compound	case	theory	remark	result
amorphous InZnO_x (In/Zn = 5/1)	In atom (bonded to 5 O; 2.85 Å from the defect) at interstitial H (charge +1; as a hydroxyl; nearest metals In at 2.5 Å, In at 2.6 Å, In at 2.7 Å, In at 2.8 Å and Zn at 2.9 Å)	LAK on r2SCAN geometries	such values missed their lab check, which had only other elements; a learned potential made the glass	quadrupole coupling C_Q of ¹¹⁵In 295 MHz
amorphous InGaO_x (In/Ga = 3/1)	In atom (bonded to 5 O; 3.35 Å from the defect) at interstitial H (charge +1; as a hydroxyl; nearest metals In at 2.5 Å, In at 2.7 Å, In at 2.9 Å, In at 3.2 Å and In at 3.3 Å)	HSE06 on r2SCAN geometries	such values missed their lab check, which had only other elements; a learned potential made the glass	quadrupole coupling C_Q of ¹¹⁵In 225 MHz
amorphous indium gallium zinc oxide with an atomic ratio of In:Ga:Zn = 2:3:1	In atom (bonded to 6 O; 3.82 Å from the defect) at interstitial H (charge -1; as a hydroxyl; nearest metals Zn at 2.4 Å, Ga at 2.6 Å, In at 2.7 Å, In at 2.8 Å and Ga at 3.0 Å)	LAK on r2SCAN geometries	such values missed their lab check, which had only other elements; a learned potential made the glass; it may ionize in a larger cell; metals trap two of the electrons, and in HSE06 such forms are almost never as stable as charge +1	quadrupole coupling C_Q of ¹¹⁵In -82 MHz
amorphous InGaO_x (In/Ga = 2/1)	In atom (bonded to 5 O at 2.07 to 2.32 Å), quenched, defect-free, sample ID 5	LAK on r2SCAN geometries	such values missed their lab check, which had only other elements; a learned potential made the glass	quadrupole coupling C_Q of ¹¹⁵In 143 MHz
amorphous In-Ga-Zn oxide (In:Ga:Zn = 4:1:1)	In atom (bonded to 6 O at 2.11 to 2.32 Å), defect-free, quenched sample 7	r2SCAN with semicore states	such values missed their lab check, which had only other elements; a learned potential made the glass	quadrupole coupling C_Q of ¹¹⁵In 146 MHz
amorphous InZnO_x (In/Zn = 2/1)	In atom (bonded to 5 O; 3.60 Å from the defect) at an O vacancy (charge +2; the missing O was bonded to 3 In; nearest metals In at 2.3 Å, In at 2.3 Å, In at 2.4 Å, Zn at 3.1 Å and In at 3.6 Å)	LAK on r2SCAN geometries	such values missed their lab check, which had only other elements; a learned potential made the glass	quadrupole coupling C_Q of ¹¹⁵In 230 MHz
amorphous In-Ga-Zn oxide (In:Ga:Zn = 3:2:1)	In atom (with a share of the trapped electrons; neighbours O at 2.11, 2.18 and 2.21 Å; nearest metal In at 2.88 Å; 1.95 Å from the defect) at an O vacancy holding one H (charge -1; as H on metal; the missing O was bonded to 3 In; nearest metals In at 1.9 Å, In at 2.0 Å, In at 2.4 Å, In at 3.0 Å and Ga at 3.5 Å)	LAK on r2SCAN geometries	such values missed their lab check, which had only other elements; a learned potential made the glass; metals trap two of the electrons, and in HSE06 such forms are almost never as stable as charge +1	quadrupole coupling C_Q of ¹¹⁵In 327 MHz; field-gradient asymmetry η 0.46
amorphous InZnO_x (In/Zn = 1/2)	In atom (bonded to 5 O at 2.10 to 2.33 Å), quenched, defect-free, sample ID 5	LAK on r2SCAN geometries	such values missed their lab check, which had only other elements; a learned potential made the glass	quadrupole coupling C_Q of ¹¹⁵In -129 MHz
amorphous InZnO_x (In/Zn = 1/1)	In atom (with a share of the trapped electrons; neighbours O at 2.13, 2.16 and 2.22 Å; nearest metal In at 3.09 Å; 1.66 Å from the defect) at an O vacancy (charge 0; the missing O was bonded to 2 In and 2 Zn; nearest metals In at 1.7 Å, In at 2.0 Å, Zn at 2.1 Å, Zn at 2.5 Å and In at 3.6 Å)	HSE06 on r2SCAN geometries	such values missed their lab check, which had only other elements; a learned potential made the glass; the sign means little, as η is near 1	quadrupole coupling C_Q of ¹¹⁵In -206 MHz; field-gradient asymmetry η 0.90
In2O3 with an amorphous structure	In atom (bonded to 5 O; 3.61 Å from the defect) at interstitial H (charge -1; as H on metal; nearest metals In at 1.9 Å, In at 2.0 Å, In at 2.8 Å, In at 3.3 Å and In at 3.6 Å)	r2SCAN	such values missed their lab check, which had only other elements; a learned potential made the glass; usually not the lowest form at this charge	quadrupole coupling C_Q of ¹¹⁵In 257 MHz; field-gradient asymmetry η 0.36
amorphous indium gallium zinc oxide with an atomic ratio of In:Ga:Zn = 2:1:3	In atom (with a share of the trapped electrons; neighbours O at 2.14, 2.21, 2.33 and 2.36 Å; nearest metal Ga at 2.86 Å; 1.87 Å from the defect) at an O vacancy holding one H (charge -1; as H on metal; the missing O was bonded to 2 In and 1 Ga; nearest metals In at 1.9 Å, Ga at 1.9 Å, In at 2.4 Å, Zn at 2.6 Å and Zn at 3.3 Å)	HSE06 on r2SCAN geometries	such values missed their lab check, which had only other elements; a learned potential made the glass; it may ionize in a larger cell; metals trap two of the electrons, and in HSE06 such forms are almost never as stable as charge +1; the sign means little, as η is near 1	quadrupole coupling C_Q of ¹¹⁵In -263 MHz; field-gradient asymmetry η 0.91
amorphous In-Ga-Zn oxide (In:Ga:Zn = 10:1:1)	In atom (bonded to 5 O at 2.03 to 2.26 Å), defect-free, quenched sample 5	LAK on r2SCAN geometries	such values missed their lab check, which had only other elements; a learned potential made the glass	quadrupole coupling C_Q of ¹¹⁵In 237 MHz